Computed values

gaseous Cr(CO)5(N2), name: pentacarbonyl(dinitrogen)chromium / ωB97M-V//ωB97X-D3(BJ) / C 2p share of the extra electron's orbital in the fragmented anion: 41 % / Cr 3d share of the extra electron's orbital in the fragmented anion: 30 % / O 2p share of the extra electron's orbital in the fragmented anion: 19 % / share of the extra electron's orbital in the fragmented anion that lies outside the free atoms' occupied shells: 5 % / root-mean-square radius of the extra electron's orbital in the fragmented anion: 2.0 Å